Calculated properties

[PBEsol ΔSCF on HSE06 geometries] HfO2/SiO2 on Si(001), Si atom (bonded to 3 Si at 2.31 to 2.33 Å and 1 Sb at 2.54 Å; bonded to the added Sb; 2.1 Å into the Si from the Si/SiO2 interface at the channel's upper face) at a Si dangling bond (backed by two Si and one O) with Sb in place of the Si (charge 0; 0.3 Å into the Si from the Si/SiO2 interface at the channel's upper face) in a stack (remark: atoms' shifts narrowly missed their lab check; one small model of the interface; the frozen core made Si's shifts 12% too large in test molecules): XPS binding-energy shift of Si 2p from the same atom's defect-free value = 0.08 eV, Si 2p core-level shift in the initial-state approximation, with respect to the same atom in the absence of the defect = 0.18 eV, final-state term of ΔEB(Si 2p) relative to the same atom in the defect-free model = -0.10 eV
[HSE06 ΔSCF] Si(110) with an overlayer of SiO2, Si atom (bonded to 1 H at 1.48 Å, 1 O at 1.77 Å and 2 Si at 2.29 to 2.30 Å; bonded to the added H; 1.0 Å into the Si from the interface) at interstitial H (charge +1; 0.1 Å into the amorphous SiO2 from the interface) in a stack (remark: atoms' shifts narrowly missed their lab check; one small model of the interface; the frozen core made Si's shifts 12% too large in test molecules): XPS binding-energy shift of Si 2p from the same atom's defect-free value = 0.97 eV
[PBEsol ΔSCF on r²SCAN geometries] 4H-silicon carbide, complex of a S substitutional on C and an interstitial N atom, 4H polytype, charge -1, on the C site with 4 Si at 1.88 to 1.90 Å, atom: Si with 1 N at 1.76 Å, 3 C at 1.89 to 1.96 Å and 1 S at 2.27 Å, 1.8 Å from the defect (remark: such values missed their lab check; the frozen core may make Si's shifts 10 to 20% too large): silicon 2p core-electron binding energy minus its value at the same site in the defect-free lattice = -0.38 eV, Si 2p XPS chemical shift vs. the mean of all silicon sites in the defect-free crystal = -0.40 eV
[r²SCAN ΔSCF on HSE06 geometries] SiO2 on (1-100)-oriented SiC (4H polytype), Si atom (bonded to 3 O at 1.65 to 1.72 Å; 1.5 Å from the defect's centre; 5.5 Å into the amorphous SiO2 from the interface) at an O vacancy (charge 0; 4.6 Å into the amorphous SiO2 from the interface) in a stack (remark: atoms' shifts narrowly missed their lab check; one small model of the interface; the frozen core made Si's shifts 12% too large in test molecules): XPS binding-energy shift of Si 2p from the same atom's defect-free value = -1.01 eV
[r²SCAN ΔSCF on HSE06 geometries] HfO2/SiO2 bilayer on (001)-oriented Si0.75Ge0.25 epitaxially strained to the Si lattice, Si atom (bonded to 1 O at 1.64 Å, 1 P at 2.33 Å and 2 Si at 2.33 to 2.35 Å; bonded to the added P; 0.7 Å into the Si0.75Ge0.25 from the Si0.75Ge0.25/SiO2 interface at the channel's lower face) at a Si dangling bond (backed by two Ge and one Si) with P in place of the Si (charge 0; 0.5 Å into the Si0.75Ge0.25 from the Si0.75Ge0.25/SiO2 interface at the channel's lower face) in a stack (remark: atoms' shifts narrowly missed their lab check; one small model of the interface; the alloy is an ordered stand-in; the frozen core made Si's shifts 12% too large in test molecules): Si 2p CLS vs. the mean BE in the defect-free Si0.75Ge0.25 interior = 1.10 eV
[r²SCAN ΔSCF on HSE06 geometries] SiO2 on Si3N4, Si atom (bonded to 1 O at 1.62 Å and 3 N at 1.68 to 1.77 Å; bonded to the added O; 2.2 Å into the amorphous Si3N4 from the interface) at interstitial O (charge 0; 2.4 Å into the amorphous Si3N4 from the interface) in a stack (remark: atoms' shifts narrowly missed their lab check; one small model of the interface; atoms move off their sites; the frozen core made Si's shifts 12% too large in test molecules): XPS binding-energy shift of Si 2p from the same atom's defect-free value = -0.41 eV
[r²SCAN ΔSCF] HfSiO4 (space group I41/amd), F on O's site next to Si on Hf's site, charge +1, atom: Si with 5 O at 1.70 to 1.99 Å and 1 Si at 2.55 Å, part of the defect (remark: such values missed their lab check; the frozen core may make Si's shifts 10 to 20% too large): Si 2p core-level binding energy shift from the defect-free crystal = 2.69 eV, initial-state term of ΔEB(Si 2p) (defective minus perfect crystal) = 2.91 eV, final-state relaxation contribution to the Si 2p BE shift from the perfect-lattice value = -0.22 eV
[PBEsol ΔSCF on HSE06 geometries] orthorhombic Hf0.5Zr0.5O2(100) slab supported on non-crystalline SiO2, Si atom (bonded to 3 O at 1.63 Å and 1 Si at 2.39 Å; 1.4 Å from the defect's centre; 3.3 Å into the amorphous SiO2 from the interface) at an O vacancy (charge 0; 3.0 Å into the amorphous SiO2 from the interface) in a stack (remark: atoms' shifts narrowly missed their lab check; one small model of the interface; the alloy is an ordered stand-in; the frozen core made Si's shifts 12% too large in test molecules): XPS binding-energy shift of Si 2p from the same atom's defect-free value = -0.66 eV, Si 2p core-level shift in the initial-state approximation, with respect to the same atom in the absence of the defect = -0.21 eV, final-state term of ΔEB(Si 2p) relative to the same atom in the defect-free model = -0.45 eV
[r²SCAN ΔSCF on HSE06 geometries] Si(001) with an overlayer of Si4O5N2, Si atom (bonded to 3 Si at 2.37 to 2.45 Å; 3.2 Å from the defect's centre; 0.8 Å into the Si from the interface) at an O vacancy with added F (charge -1; 2.1 Å into the amorphous Si4O5N2 from the interface) in a stack (remark: atoms' shifts narrowly missed their lab check; one small model of the interface; the frozen core made Si's shifts 12% too large in test molecules): XPS binding-energy shift of Si 2p from the same atom's defect-free value = -2.35 eV